Simulation summary

self-trapped-hole peroxide center with net charge +2 in amorphous In-Zn mixed oxide ([In]:[Zn] = 2:1), on atoms within a few Å of an O site at the top of the valence band, originally bonded to Zn at 1.89 Å, In at 2.05 Å, Zn at 2.10 Å, In at 2.19 Å
functional: DD-PBE0
remark: a learned potential made the glass; not checked against measurements, and a related check on crystals missed; one site in one model; includes a lasting rearrangement of the glass
charge-state transition level (+2/0) under the CBM: 1.50 eV
charge-state transition level (+2/0) referenced to the VBM: 1.13 eV

O_i in low-density a-InGaZnO4 (ρ = 4.75 g/cm³), site where it relaxes to a peroxide ion in the 0 charge state, with one O coordinated to In at 2.17 and 2.25 Å and the other to Zn at 2.09 Å and In at 2.16 Å
functional: HISS
remark: a learned potential made the glass; not checked against measurements, and a related check on crystals missed; one site in one model; includes a lasting rearrangement of the glass
charge-state transition level (0/−2) under the CBM: 1.32 eV
charge-state transition level (0/−2) referenced to the VBM: 2.32 eV

V_O defect in amorphous Ga2O3, mean value for 26 oxygen sites, each 3-fold coordinated by gallium
functional: HSE06 hybrid DFT
remark: a learned potential made the glass; not checked against measurements; the RPA puts such levels lower in energy
charge-state transition level (+2/0) under the CBM: 0.59 eV
CTL (+2/0) depth from the CBM, including any downhill hop at each charge: 0.34 eV

(O2)_i in amorphous In–Ga–Zn–O (In:Ga:Zn = 2:1:2), at the edge of a void, settling at charge 0 as a triplet O2 molecule attached by a 2.45 Å O–Zn bond, the remaining O having zero metal coordination
functional: DD-PBE0
remark: a learned potential made the glass; not checked against measurements, and a related check on crystals missed; one site in one model; includes a lasting rearrangement of the glass
charge-state transition level (0/−2) under the CBM: 0.82 eV
charge-state transition level (0/−1) under the CBM: 1.03 eV